Relaxed structures from a DFT study of these cases:
- a C vacancy with added 2 H near the interface of nitrided SiO2 on the polar faces of 4H-SiC
- a C vacancy near the interface of nitrided SiO2 on the polar faces of 4H-SiC

They can include metastable forms and reference structures, such as a clean host or a free molecule. Learned potentials proposed many of the starting structures, and made any amorphous part.

A periodic cell (C82H5N13O62Si122, charge +2), relaxed in r2SCAN:
284
Lattice="11.0972 0 0 -0.4268 11.089 0 -0.4669 -0.38 26.8402" pbc="T T T"
C 7.98 0.687 0.544
C 2.02 2.043 0.711
C 6.337 6.496 0.748
C 3.279 7.272 0.684
C 0.201 7.931 0.677
C 10.123 2.924 0.793
N 5 1.359 0.923
C 1.209 5.039 0.859
N 8.366 8.77 0.886
N 5.399 9.55 0.864
N 2.443 10.233 0.941
N 10.536 10.955 0.897
N 7.088 3.588 0.974
N 4.189 4.264 0.97
N 9.24 5.805 1.006
Si 7.097 9.993 1.24
Si 1.57 0.309 1.344
Si 9.722 1.12 1.297
Si 6.676 1.883 1.342
Si 3.751 2.57 1.348
Si 5.022 7.834 1.26
Si 1.986 8.533 1.316
Si 10.038 9.272 1.28
Si 4.133 10.741 1.346
Si 0.757 3.313 1.415
Si 8.769 4.116 1.421
Si 5.836 4.758 1.424
Si 2.94 5.495 1.409
Si -0.168 6.23 1.449
Si 8.041 7.058 1.393
C 1.571 0.36 3.246
C 9.677 1.115 3.214
C 6.703 1.838 3.245
C 4.989 7.753 3.189
C 1.984 8.476 3.223
C 10.116 9.221 3.205
C 7.121 10.011 3.185
C 4.135 10.715 3.245
C 3.708 2.572 3.256
C 0.739 3.313 3.291
C 8.823 4.067 3.298
C 5.85 4.809 3.3
C 2.878 5.54 3.284
C -0.131 6.265 3.307
C 7.973 7.039 3.277
Si 6.693 8.28 3.845
Si 3.706 8.985 3.837
Si 0.711 9.72 3.849
Si 8.829 10.469 3.834
Si 6.269 0.122 3.865
Si 3.28 0.851 3.873
Si 0.292 1.585 3.872
Si 8.4 2.333 3.882
Si 5.42 3.071 3.889
Si 2.448 3.807 3.897
Si 10.539 4.539 3.908
Si 7.55 5.31 3.911
Si 4.577 6.044 3.888
Si 1.582 6.757 3.875
Si 9.683 7.519 3.89
C 6.266 0.12 5.787
C 3.283 0.854 5.784
C 0.293 1.585 5.782
C 8.405 2.33 5.789
C 5.426 3.076 5.792
C 2.442 3.808 5.793
C 10.54 4.542 5.797
C 7.552 5.307 5.803
C 4.574 6.046 5.789
C 1.575 6.748 5.767
C 9.682 7.519 5.789
C 6.688 8.267 5.768
C 3.703 8.981 5.759
C 0.717 9.714 5.761
C 8.826 10.463 5.757
Si 1.992 8.464 6.342
Si 1.574 0.349 6.364
Si 9.682 1.09 6.39
Si 6.7 1.844 6.409
Si 3.723 2.583 6.4
Si 0.731 3.314 6.396
Si 8.826 4.064 6.396
Si 5.847 4.809 6.409
Si 2.87 5.536 6.388
Si -0.139 6.276 6.383
Si 7.972 7.034 6.404
Si 4.991 7.766 6.397
Si 10.106 9.241 6.392
Si 7.119 9.98 6.398
Si 4.131 10.708 6.375
C 1.981 8.432 8.236
C 1.587 0.339 8.293
C 9.692 1.087 8.289
C 6.699 1.847 8.316
C 3.729 2.586 8.299
C 0.735 3.311 8.293
C 8.822 4.072 8.281
C 5.844 4.813 8.312
C 2.871 5.533 8.281
C -0.146 6.278 8.273
C 7.975 7.038 8.311
C 4.986 7.769 8.308
C 10.11 9.251 8.308
C 7.112 9.986 8.313
C 4.121 10.707 8.329
Si 2.405 10.133 8.744
Si -0.112 -0.12 8.937
Si 7.985 0.621 8.936
Si 4.992 1.362 8.938
Si 2.038 2.067 8.892
Si 10.09 2.828 8.867
Si 7.127 3.586 8.933
Si 4.145 4.316 8.939
Si 1.157 5.076 8.876
Si 9.255 5.791 8.921
Si 6.269 6.54 8.938
Si 3.286 7.242 8.907
Si 0.265 7.987 8.902
Si 8.4 8.766 8.935
Si 5.407 9.485 8.944
H 2.262 9.636 10.319
C 10.089 2.845 10.727
C 1.16 5.119 10.749
C 8.004 0.643 10.847
C 5.011 1.415 10.849
C 2.058 2.108 10.768
C 7.142 3.62 10.838
C 9.26 5.81 10.833
C 6.268 6.571 10.842
C 3.282 7.26 10.833
C 0.247 8.009 10.828
C 8.405 8.801 10.84
C -0.032 -0.096 10.867
C 4.154 4.347 10.86
C 5.347 9.519 10.866
Si 0.719 3.368 11.171
Si 7.985 7.063 11.447
H 3.011 -0.155 11.497
Si 9.724 1.167 11.466
Si 6.737 1.912 11.47
Si 3.718 2.646 11.496
Si 8.864 4.079 11.452
Si 5.87 4.846 11.492
Si 2.84 5.527 11.494
Si -0.144 6.262 11.491
Si 4.977 7.761 11.509
Si 1.925 8.311 11.472
Si 10.116 9.293 11.496
Si 7.121 10.024 11.485
Si 4.287 10.868 11.604
Si 1.526 0.595 11.672
C 0.733 3.353 12.9
C 6.697 1.912 13.338
C 7.997 7.082 13.309
C 1.978 8.563 13.307
C 9.733 1.197 13.361
C 3.694 2.644 13.403
C 8.905 4.078 13.374
C 5.906 4.859 13.404
C 2.825 5.533 13.426
C -0.129 6.285 13.44
C 4.965 7.745 13.418
C 10.115 9.337 13.392
C 7.112 10.032 13.369
C 4.163 10.761 13.431
C 1.588 0.473 13.583
Si 2.211 3.772 13.918
Si -0.378 4.422 13.925
Si 7.663 5.359 13.945
Si 3.697 9.009 13.931
Si 6.294 0.199 14.02
Si 0.338 1.896 13.971
Si 8.416 2.391 13.962
Si 5.437 3.162 14.029
Si 9.67 7.61 13.977
Si 6.7 8.281 13.993
Si 8.809 10.578 13.975
Si 3.348 0.943 14.089
Si 4.553 5.984 14.076
Si 1.563 6.746 14.092
Si 0.707 9.775 14.09
C 0.734 3.36 15.23
H 6.693 8.268 15.472
O 3.462 8.964 15.536
O 8.42 2.22 15.596
O 7.951 5.485 15.552
O 8.572 10.766 15.603
N 6.333 0.449 15.744
O 3.664 1.011 15.695
O 4.536 5.698 15.706
N 9.496 7.812 15.678
N 5.398 3.14 15.779
N 0.739 9.445 15.814
N 1.636 6.826 15.851
Si 7.96 0.788 16.251
H 0.719 3.341 16.318
Si 2.131 8.46 16.321
Si 5.092 1.51 16.356
Si 8.984 6.354 16.453
O 10.363 5.479 16.683
Si -0.627 8.81 16.716
Si 5.016 4.532 16.768
Si 0.614 6.278 17.188
O 6.136 5.216 17.715
O 0.048 7.716 17.715
O 7.957 0.9 17.82
O 8.234 6.811 17.772
O 2.617 8.435 17.829
O 9.772 9.73 17.835
O 3.92 3.958 17.85
O 4.947 1.566 17.961
O 1.166 5.672 18.599
Si 6.885 6.382 18.552
O 5.965 7.705 18.698
O 0.293 0.677 18.846
Si 4.01 2.628 18.801
O 2.537 2.005 18.991
Si 10.027 10.494 19.243
Si 7.639 0.403 19.327
O 6.039 10.365 19.337
Si 2.482 8.87 19.376
O 2.081 10.434 19.356
Si 1.737 0.754 19.592
O 9.018 -0.241 19.822
Si 5.549 8.861 19.762
O 7.45 5.816 19.942
Si 0.695 6.38 20.037
O 3.959 8.798 20.009
O 10.155 6.223 20.112
O 1.445 7.84 20.086
O 7.429 1.754 20.174
O 4.646 2.865 20.25
O -0.352 9.809 20.559
Si 8.819 5.536 20.768
O 8.941 3.911 20.897
O 1.438 0.858 21.191
O 6.25 8.456 21.15
Si 7.94 2.725 21.383
O 1.21 5.649 21.389
Si 5.145 2.632 21.772
Si 0.225 10.664 21.841
O 6.567 3.39 21.952
O 5.436 1.077 22.151
O 8.579 6.18 22.218
O 7.582 10.448 22.176
O 8.684 1.845 22.524
Si 6.606 9.215 22.518
O 10.532 0.023 22.778
O 3.993 3.119 22.776
O 1.275 9.886 22.8
Si 8.983 0.328 23.015
Si 1.303 5.777 22.997
O 5.291 9.804 23.242
O 2.359 6.918 23.441
Si 5.272 0.236 23.526
Si 7.727 6.627 23.496
O 7.336 8.181 23.477
O 1.833 4.369 23.555
O 6.393 5.719 23.657
O -0.095 6.122 23.722
O 3.713 0.229 23.872
Si 3.185 3.661 24.052
Si 2.041 10.348 24.16
O 8.637 0.009 24.584
O 4.593 7.316 24.729
O 6.138 0.856 24.772
O 4.199 4.681 24.797
Si 5.301 5.858 24.828
O 8.633 6.526 24.811
Si 2.994 7.519 24.79
O 2.578 9.054 24.942
O 1.502 0.118 25.125
O 2.644 2.533 25.082
Si 10.125 6.041 25.078
O -0.062 2.145 25.203
O 8.255 2.366 25.354
Si 7.596 0.859 25.503
O 9.983 4.461 25.459
Si 1.417 1.642 25.668
Si 9.727 2.903 25.808
O 2.509 6.689 26.113
O -0.29 7.13 26.113
O 6.146 5.84 26.205
H 0.783 4.661 26.608

A periodic cell (C82H5N13O62Si122, charge +2), relaxed in r2SCAN:
284
Lattice="11.0972 0 0 -0.4268 11.089 0 -0.4669 -0.38 26.8402" pbc="T T T"
C 8 0.71 0.542
C 2.04 2.065 0.713
C 6.359 6.521 0.749
C 3.301 7.294 0.688
C 0.224 7.955 0.683
C 10.145 2.946 0.795
N 5.021 1.387 0.922
C 1.232 5.064 0.866
N 8.393 8.793 0.882
N 5.423 9.574 0.862
N 2.466 10.257 0.942
N 10.559 10.977 0.897
N 7.113 3.618 0.971
N 4.21 4.293 0.974
N 9.269 5.831 1.01
Si 7.122 10.015 1.235
Si 1.592 0.332 1.347
Si 9.744 1.143 1.295
Si 6.699 1.912 1.337
Si 3.772 2.597 1.347
Si 5.045 7.859 1.26
Si 2.01 8.557 1.318
Si 10.063 9.295 1.282
Si 4.157 10.767 1.344
Si 0.779 3.337 1.417
Si 8.795 4.143 1.421
Si 5.859 4.786 1.427
Si 2.961 5.523 1.418
Si 8.067 7.083 1.391
Si -0.14 6.256 1.46
C 1.595 0.385 3.247
C 9.703 1.141 3.212
C 6.73 1.869 3.235
C 5.013 7.778 3.189
C 2.01 8.504 3.226
C 10.144 9.244 3.208
C 7.151 10.033 3.175
C 4.163 10.742 3.242
C 3.73 2.602 3.255
C 0.763 3.341 3.295
C 8.851 4.096 3.299
C 5.873 4.835 3.301
C 2.899 5.571 3.296
C -0.101 6.294 3.321
C 7.998 7.064 3.276
Si 6.306 0.15 3.846
Si 6.717 8.304 3.842
Si 3.73 9.011 3.837
Si 8.858 10.493 3.829
Si 3.305 0.88 3.868
Si 0.318 1.612 3.872
Si 8.428 2.362 3.875
Si 5.444 3.097 3.885
Si 2.47 3.837 3.904
Si 10.566 4.568 3.916
Si 7.575 5.335 3.911
Si 4.601 6.07 3.892
Si 1.609 6.795 3.896
Si 9.707 7.545 3.896
Si 0.739 9.745 3.855
C 6.319 0.152 5.749
C 8.862 10.486 5.749
C 3.312 0.884 5.775
C 0.322 1.615 5.782
C 8.439 2.36 5.779
C 5.45 3.1 5.787
C 2.464 3.845 5.802
C 10.57 4.576 5.809
C 7.575 5.33 5.803
C 4.596 6.07 5.792
C 1.605 6.801 5.805
C 9.706 7.543 5.796
C 6.713 8.289 5.765
C 3.734 9.013 5.759
C 0.745 9.744 5.771
Si 4.192 10.747 6.331
Si 1.603 0.379 6.362
Si 9.71 1.115 6.381
Si 6.735 1.872 6.388
Si 3.744 2.612 6.395
Si 0.756 3.342 6.405
Si 8.853 4.092 6.396
Si 5.869 4.831 6.408
Si 2.894 5.573 6.409
Si -0.112 6.311 6.405
Si 7.994 7.055 6.406
Si 5.013 7.788 6.396
Si 2.029 8.525 6.384
Si 10.134 9.263 6.398
Si 7.156 10.005 6.378
C 4.223 10.756 8.225
C 1.614 0.366 8.293
C 9.717 1.107 8.275
C 6.739 1.877 8.291
C 3.743 2.614 8.295
C 0.755 3.336 8.308
C 8.846 4.097 8.281
C 5.857 4.829 8.31
C 2.887 5.579 8.307
C -0.115 6.318 8.297
C 7.991 7.049 8.313
C 5.004 7.785 8.307
C 2.029 8.535 8.342
C 10.137 9.265 8.313
C 7.158 10.002 8.286
Si 2.537 10.271 8.732
Si -0.103 -0.108 8.934
Si 8.007 0.636 8.918
Si 5.035 1.397 8.891
Si 2.052 2.079 8.896
Si 10.104 2.842 8.866
Si 7.147 3.607 8.925
Si 4.154 4.341 8.944
Si 1.174 5.097 8.895
Si 9.277 5.811 8.93
Si 6.281 6.551 8.939
Si 0.299 8.03 8.949
Si 8.425 8.772 8.93
Si 5.462 9.498 8.897
Si 3.301 7.295 8.954
H 3.03 10.43 10.322
C 10.078 2.831 10.724
C 7.978 0.637 10.826
C 5.007 1.401 10.803
C 2.053 1.99 10.781
C 7.133 3.611 10.828
C 1.159 5.09 10.769
C 9.254 5.798 10.843
C 6.252 6.551 10.845
C 8.4 8.771 10.835
C 5.43 9.481 10.815
C -0.147 -0.109 10.855
C 4.13 4.339 10.864
C 3.246 7.335 10.88
C 0.235 8.001 10.87
Si 0.716 3.315 11.175
Si 6.716 1.898 11.441
Si 4.316 10.791 11.432
Si 9.673 1.156 11.455
Si 3.699 2.603 11.482
Si 8.854 4.064 11.452
Si 5.855 4.827 11.492
Si 2.823 5.536 11.521
Si -0.154 6.238 11.517
Si 7.97 7.043 11.452
Si 4.978 7.761 11.513
Si 10.076 9.267 11.507
Si 7.135 10.003 11.457
H 1.744 10.055 11.509
Si 1.854 8.338 11.631
Si 1.405 0.455 11.668
C 0.713 3.31 12.902
C 6.657 1.884 13.305
C 7.974 7.055 13.316
C 7.081 10.006 13.338
C 4.066 10.699 13.282
C 9.695 1.167 13.355
C 3.668 2.607 13.38
C 8.878 4.043 13.372
C 5.885 4.829 13.403
C 4.946 7.724 13.427
C 1.921 8.452 13.446
C 10.083 9.304 13.411
C 2.804 5.498 13.453
C -0.151 6.241 13.468
C 1.537 0.416 13.574
Si 6.234 0.164 13.939
Si 2.191 3.729 13.916
Si -0.404 4.379 13.928
Si 7.642 5.327 13.949
Si 3.653 8.964 13.944
Si 3.301 0.896 14.013
Si 0.306 1.854 13.967
Si 8.374 2.355 13.95
Si 5.403 3.129 14.012
Si 9.646 7.572 13.995
Si 6.679 8.262 13.992
Si 8.771 10.549 13.971
Si 4.537 5.954 14.082
Si 0.668 9.726 14.146
Si 1.536 6.693 14.158
C 0.708 3.313 15.23
H 6.688 8.27 15.47
O 3.621 0.944 15.621
O 8.347 2.173 15.582
O 7.939 5.444 15.556
O 3.451 8.971 15.56
O 8.515 10.725 15.596
N 6.257 0.394 15.673
O 4.539 5.674 15.713
N 9.481 7.768 15.697
N 5.352 3.097 15.762
N 1.622 6.785 15.909
N 0.707 9.417 15.867
Si 7.879 0.734 16.217
Si 5.027 1.458 16.309
H 0.691 3.293 16.318
Si 2.119 8.436 16.343
Si 8.967 6.309 16.469
O 10.345 5.438 16.716
Si 5 4.492 16.766
Si 10.44 8.764 16.751
Si 0.593 6.242 17.231
O 6.116 5.169 17.728
O 7.843 0.844 17.786
O 3.898 3.92 17.841
O 8.202 6.77 17.777
O 0.01 7.674 17.756
O 4.874 1.503 17.915
O 2.595 8.417 17.854
O 9.718 9.683 17.855
O 1.154 5.64 18.637
Si 6.857 6.344 18.564
O 5.935 7.666 18.72
O 0.275 0.633 18.823
Si 3.975 2.581 18.778
O 2.494 1.983 18.971
Si 9.992 10.472 19.245
Si 7.589 0.381 19.314
Si 2.459 8.848 19.401
O 6.006 10.328 19.365
O 2.067 10.415 19.387
Si 1.707 0.732 19.584
O 8.988 -0.219 19.802
Si 5.521 8.822 19.787
O 7.428 5.799 19.96
O 3.932 8.761 20.038
O 7.386 1.744 20.146
O 10.136 6.204 20.127
Si 0.675 6.361 20.062
O 1.413 7.827 20.11
O 4.62 2.799 20.226
O -0.394 9.804 20.574
Si 8.802 5.512 20.777
O 8.922 3.885 20.881
O 1.399 0.86 21.18
O 6.22 8.424 21.178
Si 7.906 2.709 21.358
O 1.196 5.632 21.41
Si 5.121 2.616 21.754
Si 0.2 10.666 21.845
O 6.537 3.39 21.917
O 5.434 1.073 22.162
O 8.581 6.143 22.236
O 7.591 10.414 22.158
O 8.638 1.826 22.504
Si 6.604 9.198 22.53
O 10.519 0.037 22.791
O 3.97 3.124 22.751
O 1.261 9.898 22.801
Si 8.962 0.318 23.003
Si 1.302 5.777 23.013
O 5.312 9.811 23.274
O 2.367 6.914 23.442
Si 5.276 0.24 23.543
Si 7.734 6.612 23.508
O 7.344 8.166 23.483
O 1.825 4.372 23.585
O 6.402 5.705 23.666
O -0.091 6.144 23.735
O 3.714 0.224 23.874
Si 3.188 3.661 24.048
Si 2.036 10.35 24.16
O 8.611 0.005 24.571
O 4.601 7.317 24.721
O 6.132 0.881 24.786
O 4.208 4.676 24.79
Si 5.305 5.857 24.83
O 8.638 6.527 24.828
Si 3.002 7.521 24.788
O 2.575 9.053 24.937
O 1.507 0.122 25.135
O 2.666 2.526 25.079
Si 10.134 6.055 25.093
O -0.044 2.156 25.205
O 8.279 2.372 25.348
Si 7.601 0.874 25.502
O 10.004 4.472 25.467
Si 1.433 1.649 25.671
Si 9.746 2.914 25.808
O 2.527 6.698 26.12
O -0.276 7.148 26.121
O 6.151 5.85 26.207
H 0.805 4.689 26.615

A periodic cell (C82H5N13O62Si122, charge +4), relaxed in r2SCAN:
284
Lattice="11.0972 0 0 -0.4268 11.089 0 -0.4669 -0.38 26.8402" pbc="T T T"
C 7.997 0.72 0.525
C 3.275 7.259 0.62
C 0.253 7.922 0.629
C 2.034 2.072 0.701
C 6.331 6.519 0.721
C 10.137 2.954 0.778
C 1.221 5.053 0.849
N 5.422 9.591 0.85
N 5.019 1.396 0.91
N 8.406 8.799 0.88
N 2.471 10.278 0.93
N 10.558 10.985 0.891
N 7.104 3.627 0.956
N 4.198 4.289 0.962
N 9.254 5.84 0.998
Si 7.126 10.04 1.216
Si 1.59 0.356 1.336
Si 9.731 1.16 1.277
Si 6.696 1.919 1.322
Si 3.762 2.594 1.337
Si 5.05 7.904 1.266
Si 2.018 8.616 1.32
Si 10.063 9.326 1.278
Si 4.162 10.793 1.337
Si 0.77 3.33 1.407
Si 8.785 4.142 1.408
Si 5.843 4.776 1.42
Si 2.946 5.492 1.413
Si -0.148 6.233 1.45
Si 8.071 7.098 1.391
C 1.598 0.388 3.236
C 9.706 1.142 3.194
C 6.73 1.873 3.22
C 3.728 2.603 3.243
C 5.002 7.779 3.166
C 2.019 8.499 3.196
C 10.154 9.237 3.193
C 7.152 10.035 3.156
C 4.165 10.749 3.231
C 0.76 3.342 3.282
C 8.847 4.099 3.283
C 5.867 4.837 3.288
C 2.893 5.57 3.281
C -0.105 6.294 3.302
C 7.986 7.064 3.266
Si 6.305 0.162 3.843
Si 6.718 8.315 3.844
Si 3.734 9.031 3.845
Si 8.852 10.507 3.822
Si 3.304 0.889 3.87
Si 0.315 1.619 3.869
Si 8.423 2.368 3.87
Si 5.438 3.099 3.883
Si 2.465 3.834 3.902
Si 10.561 4.565 3.911
Si 7.568 5.332 3.908
Si 4.593 6.067 3.889
Si 1.605 6.79 3.891
Si 9.706 7.542 3.894
Si 0.738 9.762 3.857
C 6.322 0.152 5.737
C 3.733 9.014 5.747
C 8.864 10.483 5.733
C 3.314 0.883 5.767
C 0.323 1.613 5.77
C 8.44 2.359 5.766
C 5.449 3.099 5.777
C 2.465 3.844 5.792
C 10.57 4.575 5.796
C 7.572 5.329 5.79
C 4.594 6.071 5.779
C 1.604 6.801 5.789
C 9.702 7.541 5.782
C 6.709 8.289 5.754
C 0.748 9.74 5.758
Si 4.195 10.748 6.336
Si 1.607 0.38 6.368
Si 9.713 1.116 6.38
Si 6.737 1.871 6.39
Si 3.746 2.611 6.399
Si 0.758 3.341 6.406
Si 8.854 4.091 6.396
Si 5.868 4.828 6.41
Si 2.894 5.57 6.41
Si -0.111 6.306 6.405
Si 7.992 7.048 6.407
Si 5.012 7.784 6.401
Si 2.031 8.518 6.392
Si 10.135 9.258 6.399
Si 7.156 10.003 6.379
C 4.226 10.755 8.213
C 1.615 0.364 8.28
C 9.717 1.104 8.266
C 6.739 1.877 8.284
C 3.743 2.612 8.289
C 0.755 3.334 8.297
C 8.846 4.096 8.271
C 5.856 4.828 8.302
C 2.887 5.578 8.298
C -0.115 6.319 8.287
C 7.99 7.049 8.303
C 5.003 7.785 8.3
C 2.031 8.532 8.326
C 10.139 9.264 8.303
C 7.159 10.002 8.278
Si 2.54 10.269 8.745
Si -0.099 -0.109 8.936
Si 8.008 0.635 8.919
Si 5.035 1.392 8.893
Si 2.053 2.075 8.898
Si 10.106 2.842 8.866
Si 7.148 3.606 8.926
Si 4.154 4.339 8.947
Si 1.175 5.096 8.896
Si 9.279 5.809 8.931
Si 6.281 6.549 8.941
Si 0.303 8.029 8.95
Si 8.427 8.77 8.931
Si 5.461 9.498 8.898
Si 3.301 7.293 8.957
H 2.993 10.411 10.281
C 10.08 2.831 10.717
C 7.981 0.636 10.82
C 5.003 1.394 10.799
C 2.054 1.989 10.777
C 7.134 3.609 10.822
C 1.16 5.09 10.762
C 9.257 5.798 10.835
C 6.254 6.551 10.838
C 8.403 8.771 10.828
C 5.426 9.481 10.81
C -0.141 -0.109 10.85
C 4.131 4.337 10.859
C 3.248 7.333 10.875
C 0.241 8.005 10.863
Si 0.717 3.316 11.177
Si 6.719 1.897 11.444
Si 9.677 1.156 11.457
Si 3.698 2.603 11.487
Si 8.855 4.064 11.453
Si 5.855 4.826 11.493
Si 2.825 5.534 11.524
Si -0.151 6.239 11.519
Si 7.971 7.042 11.453
Si 4.978 7.758 11.516
Si 10.08 9.268 11.51
Si 7.138 10.004 11.46
H 1.763 10.067 11.522
Si 4.337 10.795 11.457
Si 1.86 8.338 11.635
Si 1.41 0.454 11.677
C 0.717 3.308 12.901
C 6.661 1.884 13.302
C 7.978 7.054 13.311
C 7.085 10.006 13.336
C 4.071 10.699 13.289
C 9.699 1.167 13.351
C 3.672 2.607 13.378
C 8.882 4.043 13.367
C 5.888 4.828 13.398
C 2.807 5.496 13.448
C 4.95 7.722 13.424
C 1.925 8.452 13.444
C 10.087 9.304 13.408
C -0.147 6.24 13.462
C 1.54 0.417 13.578
Si 6.242 0.166 13.95
Si 2.193 3.728 13.919
Si -0.401 4.379 13.931
Si 7.643 5.327 13.949
Si 3.657 8.961 13.949
Si 3.304 0.898 14.023
Si 0.308 1.854 13.971
Si 8.378 2.356 13.952
Si 5.406 3.13 14.017
Si 9.649 7.573 13.997
Si 6.682 8.261 13.995
Si 8.776 10.549 13.973
Si 4.54 5.954 14.085
Si 1.54 6.693 14.158
Si 0.671 9.725 14.152
C 0.711 3.314 15.229
H 6.69 8.27 15.472
O 3.628 0.947 15.625
O 8.356 2.175 15.579
O 7.939 5.443 15.552
O 3.454 8.971 15.561
O 8.522 10.727 15.594
N 6.266 0.398 15.677
O 4.546 5.675 15.711
N 9.48 7.766 15.695
N 5.359 3.099 15.761
N 1.629 6.783 15.902
N 0.71 9.412 15.867
Si 7.89 0.738 16.223
Si 5.035 1.462 16.317
H 0.693 3.294 16.317
Si 2.123 8.434 16.347
Si 8.972 6.302 16.468
O 10.354 5.432 16.695
Si 5.005 4.496 16.77
Si 10.441 8.76 16.753
Si 0.598 6.235 17.22
O 6.122 5.17 17.733
O 7.858 0.85 17.79
O 3.898 3.922 17.835
O 8.218 6.755 17.784
O 0.015 7.666 17.751
O 4.885 1.51 17.92
O 2.602 8.407 17.854
O 9.714 9.676 17.855
O 1.159 5.631 18.624
Si 6.865 6.345 18.567
O 5.95 7.672 18.712
O 0.283 0.624 18.82
Si 3.978 2.587 18.776
O 2.502 1.981 18.975
Si 9.995 10.468 19.241
Si 7.599 0.384 19.316
Si 2.471 8.844 19.4
O 6.015 10.333 19.366
O 2.076 10.409 19.387
Si 1.716 0.726 19.579
O 8.998 -0.215 19.811
Si 5.531 8.825 19.776
O 7.432 5.813 19.974
Si 0.686 6.358 20.043
O 3.944 8.757 20.038
O 10.149 6.208 20.131
O 1.428 7.818 20.112
O 7.393 1.745 20.155
O 4.624 2.818 20.225
O -0.391 9.79 20.569
Si 8.812 5.52 20.772
O 8.93 3.896 20.889
O 1.407 0.849 21.179
O 6.23 8.425 21.173
Si 7.919 2.714 21.357
O 1.214 5.612 21.388
Si 5.131 2.619 21.742
Si 0.202 10.656 21.83
O 6.548 3.384 21.931
O 5.415 1.069 22.151
O 8.608 6.153 22.244
O 7.577 10.434 22.167
O 8.658 1.838 22.509
Si 6.598 9.209 22.517
O 10.527 0.023 22.789
O 3.992 3.134 22.758
O 1.26 9.888 22.802
Si 8.975 0.326 22.99
Si 1.328 5.768 22.977
O 5.298 9.804 23.271
O 2.396 6.91 23.413
Si 5.268 0.238 23.526
Si 7.754 6.642 23.495
O 7.337 8.185 23.489
O 1.841 4.382 23.598
O 6.432 5.716 23.68
O -0.05 6.163 23.727
O 3.713 0.217 23.898
Si 3.204 3.66 24.044
Si 2.024 10.355 24.151
O 8.633 0.024 24.572
Si 3.01 7.545 24.74
O 6.13 0.883 24.773
O 4.217 4.683 24.806
Si 5.316 5.856 24.812
O 8.668 6.576 24.828
O 4.6 7.317 24.758
Si 10.148 6.052 25.046
O 2.542 9.048 24.953
O 1.498 0.123 25.139
O 2.675 2.533 25.085
O -0.042 2.175 25.194
O 8.266 2.397 25.342
Si 7.599 0.889 25.468
O 10.005 4.49 25.463
Si 1.433 1.656 25.65
Si 9.741 2.922 25.785
O 2.531 6.692 26.111
O -0.238 7.185 26.103
O 6.153 5.883 26.212
H 0.8 4.667 26.598
